Within GGA-PBEsol, HfAu$_5$(110) [C2/m, monoclinic] (film thickness 14.4 Å) is found to have a WF of 5.15 eV. Within GGA-PBEsol, Pb substituting for Sn in La8CuSn2 [P-1] (1 in 6) is found to have a density of states within about 0.4 eV of the Fermi energy of 1.190 states/eV per atom. The neutral selenium vacancy (site 1 of 2) in PtSeTe [C2/m, monoclinic] (36 atoms/cell) was studied in r2SCAN+D3(BJ), where its average nearest-neighbor outward relaxation at the defect site equals 0.038 angstrom and its maximum change in position of a host atom equals 0.431 angstrom. Heusler TiFe$_2$Sn was studied in B1WC, where its median ħω of optical transitions equals 3.471 eV. Within r2SCAN meta-GGA, the neutral tellurium vacancy (7-fold site) in Sc$_7$Ge$_2$Te$_2$ [Imm2, orthorhombic] (33 atoms/cell) is found to have a density of states within about 0.4 eV of the Fermi energy of 0.920 states/eV per atom. Within HSE06 hybrid DFT, In$_5$P$_3$S$_3$ [Pmm2, orthorhombic] is found to have an average volume per atom of 26.8 Å³ per atom. A neutral aluminum-on-magnesium antisite defect in CaMgAl$_4$ [F$\bar{4}$3m, cubic] (48 atoms/cell) was studied in r2SCAN+D3(BJ) (remark: doubtful), where its density of states within about 0.4 eV of the Fermi energy equals 0.507 states/eV per atom. Ti$_2$CoCu [P4mm, tetragonal] was studied in r2SCAN meta-GGA, where its a-axis length equals 3.054 angstrom, its c-axis length equals 5.934 angstrom, its theoretical density equals 6.550 g cm⁻³, its average nearest-neighbour interatomic distance equals 2.557 angstrom and its smallest interatomic separation equals 2.531 angstrom. Within rVV10, a thin (100)-oriented layer of Mg$_4$Pt$_2$Ga$_3$ (~14 Å thick, indexed on the ordered crystal's axes, outermost Mg replaced by Al) is found to have a density of states within about 0.2 eV of the Fermi energy of 0.358 states/eV per atom. Within HSE06 hybrid DFT, Ca2VIr3 [P63/mmc] is found to have a density of states within about 0.4 eV of the Fermi energy of 0.494 states/eV per atom. Within vdW-DF-C09, HgTl$_4$S$_2$(100) [P$\bar{1}$, triclinic] (film thickness 7.8 Å) (remark: doubtful: it includes the strain energy of another functional's geometry) is found to have a surface formation energy of 0.36 J m-2. Within GGA-PBEsol, a neutral Ag vacancy (site 5 of 7) in AuAg14Bi [Amm2] (32-atom cell) is found to have a density of states within about 0.4 eV of the Fermi energy of 0.309 states/eV per atom. Within evGW0@r2SCAN, the (100) face of RbSrCl₂Br [P4/mbm] (3.8 Å slab) (remark: doubtful) is found to have a calculated min. direct gap of 8.065 eV. Substitutional aluminum on the silicon site in Mg$_4$TiSiO$_8$ [C2/m, monoclinic] (substituted fraction x = 1/4) was studied in r2SCAN meta-GGA, where its a-axis length equals 10.22 angstrom, its unit cell dimension b equals 5.841 angstrom, its c-axis length equals 5.846 angstrom, its mean dopant–neighbour distance over the 6 closest atoms equals 1.957 angstrom and its atomic volume change ΔΩ/Ω$_0$ equals 0.693 %. Within AM05, substitutional niobium on the tantalum site (12-fold site) in Ta$_3$B$_4$ [Immm, orthorhombic] (substituted fraction x = 1/15) (remark: doubtful: it includes the strain energy of another functional's geometry) is found to have a substitutional energy of -0.05 eV. Substitutional copper on the silver site in KAgC$_2$ [P4/mmm, tetragonal] (substituted fraction x = 1/8) was studied in r2SCAN meta-GGA, where its a-axis length equals 4.253 angstrom, its c-axis length equals 5.251 angstrom, its mean dopant–neighbour distance over the 2 closest atoms equals 1.892 angstrom and its atomic volume change ΔΩ/Ω$_0$ equals -0.824 %.